BiSb₃SeTe₅ in No. 8, two-dimensional crystal, 1 layer / PBEsol+D3(BJ) / EA 4.2 eV
Pb₃S₂Se in No. 139, Cl-for-Se substitution (ClSe), 1 in 5 / MACE-MPA-0 (machine-learned potential) / substitutional energy -0.6 eV
WGeSi, (100)-oriented film, about 8 Å thick, with C for the outermost Ge / GGA-PBE / electronic density of states near the Fermi level (within about 0.2 eV) 0.492 states/eV per atom
copper(I) oxide in No. 224, (111) slab, 12.5 Å film / GGA-PBE / surface energy 0.7 J/m²
α-quartz silicon dioxide in No. 154, (0001) slab, 9.1 Å film / HSE06@PBE / theoretical band gap 5.6 eV [lab value: bulk SiO2 (hexagonal, P3121): band gap 8.9 eV (direct)]
CaCdZn in Ima2, (010) surface, 16.0 Å film / PET-OMAD-S (machine-learned potential) / surface energy 0.8 J/m²
Hf₃SSe₂Te₃ in No. 156, neutral Se on the S site (SeS), 36-atom cell, from the pure elements / rev-vdW-DF2 / defect formation energy 0.5 eV
CaBi2 in Cmcm / PBEsol+D3(BJ) / theoretical band gap 0.0 eV [lab value: band gap 0 eV (a metal, no gap)]
ordered BiSbS₀.₅Te₂.₅ in No. 8, (010) slab, 8.5 Å film / PET-MAD-S 1.6 (machine-learned potential) / surface energy 0.2 J/m²
HfVO4 in Cmmm, (010) surface, 13.3 Å film / GGA-PBE / E_vac − EF 4.9 eV
AuAgSn2 in P-3m1, (10-10) surface, 11.2 Å film / PET-MAD-S 1.6 (machine-learned potential) / surface energy 0.7 J/m²
CuPt-ordered InGaSb2 in R3m, (11-20) surface, 11.4 Å film / PBE+D3 / ionization energy 4.5 eV
ordered Mg₀.₇₅Zn₀.₂₅GeO₃ in No. 5 / rigid-ion Morse (force field) / elastic Debye temperature θD 450.1 K
zirconium dioxide in No. 137, neutral interstitial Zr (Zrᵢ), 24-atom cell, Zr-rich / GGA-PBEsol (remark: doubtful) / defect formation energy 2.6 eV
TiNb₂Mo₂N₅ in No. 156, neutral Ti on the Mo site (TiMo) (site 1 of 2), 40-atom cell, from the pure elements / GGA-PBE / defect formation energy -3.4 eV
Cr3Si-type triniobium aluminide / rev-vdW-DF2 / electronic density of states near the Fermi level (within about 0.4 eV) 1.303 states/eV per atom / maximum phonon frequency at Γ (simulation cell) 288.8 cm⁻¹
B19 MoIr in No. 51, (110) slab, 10.6 Å film / GGA-PBE / surface energy 3.0 J/m²
LiSr₂Ge₃ in No. 58, (010) slab, 17.6 Å film / GGA-PBE / E_vac − EF 2.1 eV
2H-LiNbS2 in P63/mmc, (10-10) surface, 5.8 Å film / GGA-PBE / EA 4.3 eV
TiNbSi4 in Amm2, (010) surface, 7.0 Å film / GGA-PBEsol / E_vac − EF 4.6 eV
rhombohedral perovskite lanthanum gallate / GGA-PBE / theoretical band gap 3.4 eV [lab value: LaGaO3 (orthorhombic perovskite, Pnma): band gap 4.4 eV]
ScSbTe₃ in No. 10 / PBE+D3(BJ) / VRH shear modulus G 21.86 GPa / isotropic Young's modulus in the Voigt–Reuss–Hill (VRH) scheme 54.06 GPa / maximum phonon frequency at Γ (simulation cell) 232.3 cm⁻¹
NiAs-type nickel bismuthide, (101̄0) slab, 7.1 Å film / r2SCAN meta-GGA (remark: doubtful: it includes the strain energy of another functional's geometry) / surface energy 0.8 J/m²
GaBP2 in R3m, (11-20) surface, 7.1 Å film / LAK (remark: doubtful: it includes the strain energy of another functional's geometry) / surface energy 0.7 J/m²